First-principles data

trigonal WMoN2 in P3m1, trigonal, -1.5% biaxial strain in the (10-10) plane; DFT (r2SCAN) (remark: doubtful: the k-mesh, or the interpolation on it, may be too coarse); average v_F: 3.510 10⁵ m/s
trigonal CuGaOS in P3m1, trigonal; DFT (PBEsol) (remark: doubtful); average v_F: 3.634 10⁵ m/s
4H-Ag, started as P63/mmc; rSCAN (remark: doubtful); average v_F: 14.49 10⁵ m/s
CrB-type CaSi; DFT (r2SCAN) (remark: doubtful); average v_F: 3.609 10⁵ m/s
hexagonal Ni2SeS in P-6m2, hexagonal, +3.6% shear strain between [1-100] and [0001]; DFT-LDA; average v_F: 3.926 10⁵ m/s; elastic strain energy: 0.192 meV/atom; shearing stress (τ): 0.185 GPa
CoFe2Ni in Pmm2; DFT (r2SCAN) (remark: doubtful); average v_F: 3.028 10⁵ m/s
tetragonal CdSb in P4/mmm, tetragonal; SCAN (remark: doubtful); average v_F: 10.42 10⁵ m/s
B2 AgF; DFT (PBEsol); average v_F: 1.945 10⁵ m/s